First-principles data

PBEsol run on Ba₂TiMnSb₄ (I-4m2), +1.5% [110]/[001] shear strain (remark: doubtful) finished: net magnetic moment = 0.38 μB/atom
PET-OMAD-S (machine-learned potential) run on Co₂ZrSi₂ (I4/mmm), +2.25% [100]/[001] shear strain finished: energy relative to the unstrained cell = 2.381 meV/atom, shear stress = 2.559 GPa
TPSS run on K₂PdF₄ (P4/mmm) finished: calculated smallest direct gap = 1.668 eV
PBE+D2 run on ZrV₂H₄ (I4₁/a) finished: density of states within about 0.4 eV of the Fermi level = 0.511 states/eV per atom
revPBE run on AgCu₂Sn (F-43m) finished: volume = 16.9 Å³/atom
HSE06 run on CuGaCl₄ (Cmmm), under 8 GPa finished: calculated band gap = 1.86 eV
PBE run on rutile WO₂ finished: density = 10.55 g/cm³, mean distance to the nearest neighbour = 1.984 Å, lattice constant a = 5.005 Å, lattice constant c = 2.711 Å, mean distance from the W site to its 6 nearest neighbours = 2.037 Å; vs experimental value: WO2 (monoclinic, P21/c): density = 10.82 g/cm³ (X-ray density)
r2SCAN+rVV10 run on VSnS₂Se₂ (P3m1) finished: density of states within about 0.2 eV of the Fermi level = 0.365 states/eV per atom, spin polarisation near the Fermi level = 73.45 %, largest spin moment on one atom = 1.380 μB
PBE run on SnMoSe₄, 2D sheet, uniaxially strained in-plane by +0.8%, normal to a shortest lattice vector finished: transverse strain in the plane = -0.321 %
PET-OMAD-S (machine-learned potential) run on Y₃Sc₂Al₃N₈ (Cm) finished: lowest optical phonon at the zone centre (negative if imaginary) = 87.28 cm⁻¹
PBE+D3(BJ) run on TiMoS₄ (P-6m2) finished: volume = 17.7 Å³/atom
PET-OMat-S (machine-learned potential) run on FeSi (P6/mmm) finished: formation energy = -0.31 eV/atom; vs experimental value: FeSi (P213): formation enthalpy = -80.4 kJ/mol (298 K)
HSE06 run on LaScAl₂O₆ (P4/mmm) finished: calculated smallest direct gap = 4.127 eV
PBEsol run on MnFeCoNi (P4mm) finished: lowest optical phonon at the zone centre (negative if imaginary) = 165.3 cm⁻¹
r2SCAN run on FeCo2Pt (Pmmm) (remark: doubtful: it includes the strain energy of another functional's geometry) finished: formation energy = -0.08 eV/atom
PBE run on NiPd (Pm-3m) finished: net magnetic moment = 0.51 μB/atom